* Ru4NiPt3Al8 [I4/mmm]: HSE06 electronic density of states near the Fermi level (within about 0.4 eV) 0.129 states/eV per atom
* CaMnRuSi2 [I-4m2], spins up-up-down: LDA electronic density of states near the Fermi level (within about 0.4 eV) 0.742 states/eV per atom, spin polarization around the Fermi energy -6.09 %, largest single-site spin moment (m_max) 1.947 μ_B, energy difference ΔE with respect to the FM-initialised solution 103.6 meV per Mn atom
* Y4CoRh5Sn4 [Pm]: HSE06 (remark: doubtful: the average over energy may be far from the value at the Fermi level itself, and can even change the other way) electronic density of states near the Fermi level (within about 0.4 eV) 0.416 states/eV per atom
* Ti2Nb4Mo8AlAg [C2/m]: TM electronic density of states near the Fermi level (within about 0.4 eV) 0.999 states/eV per atom
* Si5Se5S [Cm]: HSE06 electronic density of states near the Fermi level (within about 0.4 eV) 0.260 states/eV per atom
* PuB2C [R-3m], +4.5% isotropic strain within the (10-10) plane: PBEsol electronic density of states near the Fermi level (within about 0.4 eV) 1.409 states/eV per atom, spin polarization around the Fermi energy 81.07 %, largest single-site spin moment (m_max) 4.423 μ_B, average of the two in-plane principal stresses (tension taken as positive) 14.14 GPa
* NiHf [P31m]: N12-SX electronic density of states near the Fermi level (within about 0.4 eV) 0.568 states/eV per atom
* TiSn3S7Te [P3m1], uniaxial [11-20] strain of +1.2%: LDA (remark: doubtful: the average over energy may be far from the value at the Fermi level itself, and can even change the other way) electronic density of states near the Fermi level (within about 0.4 eV) 0.304 states/eV per atom
* Sr3Fe2O4Br2 [I4/mmm], on the lattice of Sr3Fe2O4Cl2: r²SCAN+rVV10 electronic density of states near the Fermi level (within about 0.4 eV) 0.203 states/eV per atom, spin polarization around the Fermi energy -62.82 %, largest single-site spin moment (m_max) 3.428 μ_B
* ZrMn6GaPb5 [P-6m2], in the unit cell of ZrMn6GaGe5: PBEsol electronic density of states near the Fermi level (within about 0.4 eV) 0.600 states/eV per atom, spin polarization around the Fermi energy 20.92 %, largest single-site spin moment (m_max) 1.900 μ_B
* Ta2TiGe3C6 [P3m1]: LDA electronic density of states near the Fermi level (within about 0.4 eV) 0.309 states/eV per atom
* Hf4CB [I41md], on the lattice of Hf4CN: MS0 electronic density of states near the Fermi level (within about 0.4 eV) 0.702 states/eV per atom
* LaTeO [Cmce]: PBEsol electronic density of states near the Fermi level (within about 0.4 eV) 0.215 states/eV per atom
* Cu4Ge2Se3S3 [Pmm2], ordered Pmm2 structure with 56% unlike-atom pairs: SCAN electronic density of states near the Fermi level (within about 0.4 eV) 0.162 states/eV per atom
* Ni9AuSn2 [P4/mmm]: r2SCAN electronic density of states near the Fermi level (within about 0.4 eV) 0.941 states/eV per atom, spin polarization around the Fermi energy -45.79 %, largest single-site spin moment (m_max) 0.655 μ_B
* ordered Ga2Sb1.5As3.5 [R3], in the unit cell of Ga4Al3As7: revTPSS electronic density of states near the Fermi level (within about 0.4 eV) 0.366 states/eV per atom
* URh2Si2 [Fmmm], +2.25% (110) biaxial strain, out-of-plane dimension fixed: HSE06 electronic density of states near the Fermi level (within about 0.4 eV) 0.348 states/eV per atom, largest single-site spin moment (m_max) 2.154 μ_B [measured: unstrained URh2Si2 (ThCr2Si2 type, I4/mmm): ordered moment = 2 μB (for U)]
* GeGa4Se7 [P-3m1]: AM05 electronic density of states near the Fermi level (within about 0.4 eV) 0.234 states/eV per atom
* V3Ta4 [R-3], in the unit cell of V3Mo4: r2SCAN electronic density of states near the Fermi level (within about 0.4 eV) 1.340 states/eV per atom
* MnSn6 [Cmcm]: TM electronic density of states near the Fermi level (within about 0.4 eV) 0.605 states/eV per atom, spin polarization around the Fermi energy -11.15 %, largest single-site spin moment (m_max) 3.580 μ_B
* Sc3YN2 [P63/mmc], -2.4% biaxial strain in the (0001) plane: SCAN+rVV10 electronic density of states near the Fermi level (within about 0.4 eV) 0.669 states/eV per atom
* Si4CSn2Ge [P1], ordered Cm structure with 100% unlike-atom pairs: optPBE-vdW electronic density of states near the Fermi level (within about 0.4 eV) 0.182 states/eV per atom
* SrPdSn4 [Cmcm], on the lattice of CaPdSn4: PBEsol electronic density of states near the Fermi level (within about 0.4 eV) 0.440 states/eV per atom
* Ba4ZrTaRu2O12 [R-3m], +0.5% isotropic strain within the (0001) plane: r²SCAN+D3(BJ) electronic density of states near the Fermi level (within about 0.4 eV) 0.224 states/eV per atom, spin polarization around the Fermi energy -99.18 %, largest single-site spin moment (m_max) 0.952 μ_B